## amorphous form of InGaZnO₄, O atom (bonded to 2 In and 2 Zn at 2.06 to 2.31 Å), defect-free, quenched sample 8
LAK on r²SCAN geometries results
remark: such values missed their lab check; a learned potential made the glass
C_Q (e²qQ/h) of ¹⁷O: 3.46 MHz